Calculated properties

compound  space group  system  theory  remark  result
Na3Ca2TaO6  Fddd  holes  r2SCAN+SOC  -  Seebeck coefficient at 900 K (doping 1e+18 per cm³) 866 μV/K; Seebeck coefficient at 900 K (doping 1e+19 per cm³) 668 μV/K; Seebeck coefficient at 900 K (doping 1e+20 per cm³) 470 μV/K; Seebeck coefficient at 900 K (doping 1e+21 per cm³) 272 μV/K
SSeSi  Cmmm  at 600 K  r2SCAN+rVV10  -  frequency below which heat is carried in 100 nm grains (50%) 92 cm-1; frequency below which heat is carried in 100 nm grains (90%) 379 cm-1
AgAsCaO$_4$  Cmcm  at 300 K  r2SCAN  -  frequency below which heat is carried in 100 nm grains (50%) 72 cm-1; frequency below which heat is carried in 100 nm grains (90%) 231 cm-1
monoclinic Cu2GeS3  Cc  electrons  HSE06+SOC  -  Seebeck coefficient at 900 K (doping 1e+18 per cm³) -525 μV/K; Seebeck coefficient at 900 K (doping 1e+19 per cm³) -337 μV/K; Seebeck coefficient at 900 K (doping 1e+20 per cm³) -197 μV/K; Seebeck coefficient at 900 K (doping 1e+21 per cm³) -95 μV/K
Cu$_3$Fe$_4$NdO$_{12}$  Im$\bar{3}$  -  r2SCAN+U  -  rms displacement along one axis at 0 K (Nd) 0.032 Å; rms displacement along one axis at 0 K (Cu) 0.036 Å; rms displacement along one axis at 0 K (Fe) 0.038 Å; rms displacement along one axis at 0 K (O) 0.053 Å
Ba(ClO4)2  Fddd  electrons  HSE06+SOC  -  Seebeck coefficient at 900 K (doping 1e+18 per cm³) -752 μV/K; Seebeck coefficient at 900 K (doping 1e+19 per cm³) -554 μV/K; Seebeck coefficient at 900 K (doping 1e+20 per cm³) -362 μV/K; Seebeck coefficient at 900 K (doping 1e+21 per cm³) -191 μV/K
O$_4$Pd$_3$Sr  Pm$\bar{3}$n  -  r2SCAN  -  mean on site force constant (Sr) 161 N/m; mean on site force constant (Pd) 287 N/m; mean on site force constant (O) 195 N/m
FeO$_5$Ti$_2$  C2/c  at 600 K  r2SCAN+U  -  lattice thermal conductivity (a) 3.3 W/(m K); lattice thermal conductivity (b) 3.4 W/(m K); lattice thermal conductivity (c) 3.8 W/(m K)
CsNaTiO3  Cmcm  at 600 K  r2SCAN  -  median speed (heat carriers along the worst direction) 1.8 km/s; median lifetime (heat carriers along the worst direction) 5.9 ps
åkermanite (Ca$_2$MgO$_7$Si$_2$)  -  valence-band holes  HSE06+SOC  -  highest power factor over relaxation time (300 K) 21 ×10¹⁰ W/(m K² s); highest power factor over relaxation time (600 K) 34 ×10¹⁰ W/(m K² s); highest power factor over relaxation time (900 K) 36 ×10¹⁰ W/(m K² s)
RbHf2Br9  P2/c  at 300 K  r2SCAN+rVV10  -  lattice thermal conductivity (a) 0.28 W/(m K); lattice thermal conductivity (b) 0.23 W/(m K); lattice thermal conductivity (c) 0.27 W/(m K)
Cr$_2$H$_6$In$_3$O$_{14}$Rb  R$\bar{3}$m  -  r2SCAN  -  mean phonon frequency (Rb) 88 cm-1; mean phonon frequency (In) 164 cm-1; mean phonon frequency (Cr) 446 cm-1; mean phonon frequency (O) 426 cm-1; mean phonon frequency (H) 1648 cm-1
BaCrFSe$_2$  P2$_1$/m  -  r2SCAN  -  rms displacement at 298 K (Se, a) 0.113 Å; rms displacement at 298 K (Se, b) 0.087 Å; rms displacement at 298 K (Se, c) 0.089 Å; rms displacement at 298 K (F, a) 0.104 Å; rms displacement at 298 K (F, b) 0.116 Å; rms displacement at 298 K (F, c) 0.167 Å
H$_3$Tm  P$\bar{3}$c1  -  HSE06  -  undoped Seebeck coefficient (a, 300 K) 11 μV/K; undoped Seebeck coefficient (a, 600 K) 8 μV/K; undoped Seebeck coefficient (a, 900 K) 8 μV/K; undoped Seebeck coefficient (c, 300 K) 55 μV/K; undoped Seebeck coefficient (c, 600 K) 43 μV/K; undoped Seebeck coefficient (c, 900 K) 37 μV/K
CaSnZn  P6$_3$mc  -  r2SCAN+SOC  The undoped crystal's own electrons and holes change the coefficient by 10 μV/K or more up to 10²⁰ per cm³ at 300 K, up to 10²⁰ at 600 K and up to 10²⁰ at 900 K, and the second set's often at heavier doping and lower temperature too. Those values, of which some even have their sign reversed, hang on the overlap, and on giving electrons and holes the same relaxation time. r2SCAN can close a real gap  undoped carriers of each sign (300 K) 2.6e+20 per cm³; undoped carriers of each sign (600 K) 2.8e+20 per cm³; undoped carriers of each sign (900 K) 3.2e+20 per cm³
AuCoO$_2$  P6$_3$/mmc  at 600 K  r2SCAN+U  -  median speed (heat carriers along the best direction) 3.4 km/s; median lifetime (heat carriers along the best direction) 7.1 ps